NaBaZrBiO6 [P4/nmm], -1.5% uniaxial strain along [110] by DFT (r2SCAN) => total energy per atom referenced to zero strain 3.057 meV atom⁻¹, stress along the uniaxial loading direction (positive for tension) -4.356 GPa